Computed values

[HSE06 hybrid DFT] KTaOBr4 [C2]: calculated least direct gap = 3.28 eV, calculated band gap with spin-orbit coupling = 3.09 eV, calculated least direct gap with spin-orbit coupling = 3.11 eV
[r2SCAN meta-GGA] Ti3ZrBa4O12 [R-3m]: distance to the next valence band = 0.10 eV
[r2SCAN meta-GGA] AlPd5V [P4/mmm]: mean Bader basin volume (V) = 10.2 Å³, mean Bader basin volume (Pd) = 18.1 Å³, mean Bader basin volume (Al) = 5.5 Å³
[r2SCAN with spin–orbit coupling] K3SnF7 [Cm]: valence spin splitting = 0.00 meV, conduction spin splitting = 0.00 meV